At the r²SCAN level, B on Be's site next to interstitial H in wurtzite BeO (P63mc) (charge -2) (remark: such values missed their lab check, which had only other elements; functionals differ on Be's initial-state shifts) shows an initial-state Be 1s core-level binding energy shift relative to the pristine crystal for an atom 2.0 Å from the defect center of -2.83 eV, an initial-state Be 1s core-level binding energy shift relative to the pristine crystal for an atom 2.4 Å from the defect center of -1.16 eV, an initial-state Be 1s core-level binding energy shift relative to the pristine crystal for an atom 2.5 Å from the defect center of -0.68 eV, an initial-state Be 1s core-level binding energy shift relative to the pristine crystal for an atom 2.6 Å from the defect center of -1.54 eV, an initial-state Be 1s BE shift vs. pristine bulk (one atom at 2.7 Å from the defect center, lower-valued of 2 distinct environments there) of -1.71 eV and a Be 1s BE shift vs. defect-free bulk in the initial-state approximation (single atom 2.7 Å from the defect centre, higher-valued of 2 environments at this distance) of -1.37 eV.